1. AuLa2P2O(20-3) surface in C2/m, top layer P, then O: DFT-r2SCAN work function 3.51 eV
2. monoclinic HfO2 in P2_1/c, Hf-site Sc adjacent to Hf-site In: DFT-r2SCAN transition level above valence band (0/-1) 0.07 eV, transition level above valence band (-1/-2) 0.28 eV
3. TiBi12O20 in I23, Bi-site Pb: r²SCAN with HSE06 band edges transition level above valence band (+1/-1) 0.98 eV, transition level below conduction band (+1/-1) 2.54 eV
4. Al2CaSr5O8F2 in Fmm2, Sr-site vacancy, Wyckoff position 8d at (0.17, 0, 0.34): r²SCAN with HSE06 band edges (remark: further charges may be stable) emission width at 300 K (electron capture at charge -1) 0.75 eV
5. C12H12CdO6(011) surface in C222_1, top layer H, then HO, from the bulk band edges: r²SCAN+rVV10 ionization energy 5.84 eV
6. wurtzite ZnO in P6_3mc, O-site S adjacent to Zn-site Li: DFT-HSE06 (remark: Li_Zn probably holds its hole too weakly here) binding energy (positive if they attract) (Fermi level at mid-gap) 0.04 eV, binding energy (positive if they attract) (Fermi level at the conduction band's bottom) 0.04 eV
7. Ga2CaSe4 in Fddd, Se-site vacancy, Wyck. 32h, x/a = 0.0, y/b = 0.25, z/c = 0.66: r²SCAN with HSE06 band edges (remark: further charges may be stable) emission width at 300 K (hole capture at charge -1) 0.39 eV
8. Ti2RbBr9 in P2/c, Rb-site Tb: r²SCAN+rVV10 with HSE06 band edges (remark: further charges may be stable; 4f levels left out) transition level above valence band (+2/+1) 1.24 eV, transition level below conduction band (+2/+1) 1.45 eV, transition level above valence band (+1/0) 2.25 eV, transition level below conduction band (+1/0) 0.45 eV